DFT results

Formula  Symmetry  System  Theory  Remark  Result
Ba-substituted polar orthorhombic HfO₂ with Ba on 3.12% of cation sites and 1.56% of the O sites vacant to compensate it  -  (001) thin film under -3% epitaxial strain, equal biaxial, one Hf₃₁BaO₆₃ SQS supercell, single-domain, Cartesian 1 along the longest lattice vector of the polar cell, 3 along +P with fluorite as the zero of polarization  PBEsol  not checked against measurements; functionals disagree widely  e33 piezoelectric coefficient -0.56 C m⁻²
hydroxylated (0001) surface of α-quartz SiO₂ with 9.7 geminal Si-OH groups per nm²  -  etch step (*O)SiF3 + COF2(g) → *OCOF + SiF4(g) (COF2 breaking the last Si-O back bond; once the site has reacted with 1 HF), computational cell spanning 1.44 nm² in the surface plane  HSE06-D3(BJ)//r2SCAN+rVV10  not checked against measurements  ΔE_ads prior to reaction (< 0 when bound) -0.21 eV; E(separated products) − E(separated reactants) -0.29 eV; energy of reaction from infinitely separated reactants to surface-bound products prior to desorption -0.01 eV
amorphous InGaZnO4 (cooled at 3 K/ps)  -  O atom (neighbours Ga at 1.95 Å (which has 4 O), Ga at 2.00 Å (4 O), In at 2.07 Å (4 O), Zn at 2.11 Å (5 O); 2.44 Å from the defect) at an O vacancy (charge +2; the missing O was bonded to 2 In, 1 Ga and 1 Zn; nearest metals Zn at 2.0 Å, In at 2.4 Å, Ga at 2.6 Å, In at 2.8 Å and Zn at 3.2 Å)  HSE06 on r2SCAN geometries  such values missed their lab check; a learned potential made the glass  ¹⁷O quadrupole coupling constant (C_Q) -3.21 MHz; electric field gradient asymmetry parameter 0.63
polar orthorhombic (Pca21) Hf0.5Zr0.5O2 with Ca on 6.25% of the cation sites and Nb on 12.5% of the cation sites  -  stress-free, one quasi-random Hf13Zr13Nb4Ca2O64 cell  r2SCAN+rVV10  not checked against measurements  lattice parameter a 5.256 Å; b 5.033 Å; c-axis length 5.070 Å
Cu₂O(100) with 5.6×10¹⁴ cm⁻² bridging OH (copper native oxide model)  -  HfCl4 adsorbed on a full inhibitor layer of butylphosphonic acid (bound by BuPO3H2 + OH* → PC4H10O3* + H2O; 5.6 per nm²), cell footprint 1.43 nm²  transition-state theory on optB88-vdW//r2SCAN+rVV10  not checked against measurements; with estimated vibrations  log10 of the molecular desorption rate constant in s⁻¹ at 150 °C 12.8
overall reaction Ir(CH₂CHCH₂)₃ (g) + 18 H₂O (g) → Ir (s) + 9 CO₂ (g) + 51/2 H₂ (g)  -  -  RPBE//rev-vdW-DF2  this method missed its lab check, putting depositions too far uphill  electronic energy change of the reaction, ΔE 6.42 eV; reaction free energy ΔG(T = 200 °C, p_i = 1 bar for each gas) -5.95 eV; reaction free energy ΔG(T = 300 °C, p_i = 1 bar for each gas) -7.60 eV; reaction free energy ΔG(T = 400 °C, p_i = 1 bar for each gas) -9.31 eV
the reaction SiFI2* → SiI2* + F* on Si-terminated tetragonal WSi2(112)  -  -  optB88-vdW//rev-vdW-DF2  the same calculation in rev-vdW-DF2 missed its lab check; the surface itself rearranges  forward barrier E_a,fwd, referenced to the adsorbed reactant 0.82 eV
a free-standing (111) film of 5 cation layers cut from monoclinic (P21/c) HfO2  -  with 6 H2O taken up on each face per 49 Å² cell  r2SCAN+rVV10  not checked against measurements  average M–OH bond length for surface OH coordinated to 2 cations 2.12 Å; mean Bader charge of surface μ_2-OH -0.68 e; average net Bader charge of surface H₂O not coordinated to any cation 0.00 e; average bond length d_avg between surface H₂O and its 1 coordinating cation 2.30 Å; net Bader charge averaged over surface H₂O units each bonded to 1 metal ion 0.00 e
Ga/V co-doped tetragonal Hf₀.₅Zr₀.₅O₂ (P42/nmc) with 9.38% Ga and 9.38% V on the cation sites  -  relaxed lattice parameters and positions (zero stress), one Hf₁₃Zr₁₃Ga₃V₃O₆₄ SQS, no configurational averaging  HSE06  not checked against measurements; the tetragonal cell is distorted, and is tetragonal only on average  pseudocubic short-axis length 5.027 Å; intermediate-length cell edge in the pseudocubic setting 5.059 Å; longest pseudocubic lattice constant 5.295 Å
freestanding (001)-oriented ZrO₂ thin film 6 cation layers thick, cut from the ferroelectric orthorhombic Pca2_1 phase  -  polar axis along c, 1×2 supercell (53 Å²) with 2 OH⁻ adsorbed on the positive surface and 2 H⁺ on the negative surface, 2 Al substituting for Zr and 1 oxygen vacancy, dopants in the outermost cation layer of the negative polar surface  LDA on r2SCAN+rVV10 geometries  not checked against measurements; includes a lasting rearrangement of the host  E_sol(Al) w.r.t. α-Al₂O₃ and monoclinic ZrO₂ 0.075 eV per Al
[Zr(O₂)(OH)₃(H₂O)]⁻(aq)  -  roughly trigonal prismatic, singlet, ligand bound by 2 O; ligand, in any protonation state: peroxide  B3LYP-D4/C-PCM with no outer waters  -  internuclear distance between the most positively charged H and the O bonded to it 0.971 Å; zero-point energy 171.0 kJ/mol; zirconium coordination number (CN) 6
zinc-blende SiC (3C, F-43m) with 3.12% Sn substitution on the C sublattice (1.5×10²¹ dopants/cm³)  -  regularly spaced neutral dopants, constrained to the pristine r2SCAN cell, no SO coupling  r2SCAN  not checked against measurements; the valence band edge is ill-defined  computed mean energy of the lowest impurity band in the gap (above the valence band edge) 0.50 eV; computed bottom of the lowest impurity band in the gap (above the valence band edge) 0.33 eV; computed top of the lowest impurity band in the gap (above the valence band edge) 1.03 eV; filling of the lowest impurity band in the gap 100 %; share on Sn of the lowest impurity band in the gap 34 %; share on Sn's neighbors of the lowest impurity band in the gap 22 %
cubic AsB  -  selenium dopant on an arsenic site, q = +1  PBEsol  -  diagonal element of the isotropic on-site force-constant matrix of Se 16.0 eV/Å²
*Al(CH₃)F → *Al(CH₃) + *F over W(110)  -  -  optB88-vdW//rev-vdW-DF2  this method puts whole depositions too far uphill  reaction energy relative to isolated adsorbed species, without coadsorbate interactions 0.25 eV
an extra Mo atom in amorphous Si2N2O  -  charge +2, mean over cells' lowest sites  r2SCAN  this method missed its lab check; a learned potential made the glass; the guest binds to a flaw of the glass in some cells  minimum interatomic distance to Mo 2.12 Å
amorphous Ta₂O₅ surface with 4.7 OH groups per nm²  -  band of the bend of OH bonded to Ta (the highest in wavenumber of 3 such; one mode per cell), cell covering 1.3 square nanometres  r2SCAN+rVV10  not checked against measurements; one small patch, and a learned potential made the glass  integrated IR absorption intensity per cell, polarised along the surface normal 89 km/mol
clean Cu(111) compared with amorphous SiO₂ with an OH density of 4.1 nm⁻²  -  initial uptake of (cyclopentadienyl)tris(dimethylamido)hafnium after the inhibitor acetic acid (100 Pa; a layer with a one-molecule gap in each cell wherever it stays), partial pressure of the precursor: 10 Pa  transition-state theory on rev-vdW-DF2//r2SCAN+rVV10 (no better than guessing on published processes)  this method missed its lab check on sticking probabilities; first steps on ideal surfaces, not a film's selectivity; one patch of a glass that a learned potential made; the slab has a lower form; this approach missed its lab check on selectivity; uptake on Cu(111) is rough; uptake on SiO2 is rough  lg of the substrate-to-substrate uptake rate ratio, Cu(111) divided by SiO₂, T = 150 °C -6.8
W(C₂H₄)₂(CO)₄(s)  -  molecular crystal, space group Aea2, 2 formula units per primitive cell  r2SCAN-D4//rev-vdW-DF2  the same calculation in rev-vdW-DF2 missed its lab check on differences between like compounds  static energy of sublimation ΔE_sub, phonons and molecular vibrations excluded 73.8 kJ/mol; enthalpy of sublimation at 298 K 68.1 kJ/mol; D4 London dispersion contribution to the sublimation energy (no vibrations) 45.8 kJ/mol
the reaction Mo((CH3)3CNH)(NH)* + H* → Mo(NH)* + (CH3)3CNH2* on Mo/N-terminated β-Mo2N(001)  -  -  harmonic transition-state theory on r2SCAN+rVV10//rev-vdW-DF2  the same calculation in rev-vdW-DF2 missed its lab check on barriers; only an estimate, as no saddle converged  log10 of the forward rate coefficient in s⁻¹ per surface site at 200 °C, for unit coverages of the reactants -12.2; log10 of the forward rate coefficient in s⁻¹ per surface site at 300 °C, for unit coverages of the reactants -7.7; log10 of the forward rate coefficient in s⁻¹ per surface site at 400 °C, for unit coverages of the reactants -4.6
hexagonal AuNa₂Sn₃  P6₃/mmc, No. 194  DFT-r2SCAN optimised crystal structure  r2SCAN  -  average Fermi velocity 5.54 ×10⁵ m/s
Hf on S's site in free-standing monolayer 1T-HfS2  -  -  HSE06  the spin is unsure; such sites, shapes and spins missed their lab check  net spin polarization N_↑ − N_↓ in the 0 charge state 0.0 μB
dissociative (e,2e) ionization of gas-phase MnO(OH) to OH⁺ and neutral MnO  -  -  ωB97M-V//ωB97X-D3(BJ)  not checked against measurements; spin-contaminated  thermochemical threshold at 0 K 16.72 eV
adsorbed TiI₃ on the Al-terminated γ-TiAl(110) surface  -  -  optB88-vdW//rev-vdW-DF2  the same calculation in rev-vdW-DF2 missed its lab check  adsorption energy E_ads (negative = bound) -3.04 eV; E_form (ref. Ti(s), HI(g), H₂(g)) -5.66 eV
O-site F in amorphous In-Zn mixed oxide ([In]:[Zn] = 5:1)  -  for E_F at the conduction band minimum and ½F₂ and ½O₂ reservoirs, at the oxygen site formerly bound to zinc at 1.97 and 2.01 Å and indium at 2.16 and 2.18 Å  HISS  a learned potential made the glass; not checked against measurements; one site in one model  formation energy in charge state +1 -1.05 eV; formation energy in charge state -1 0.82 eV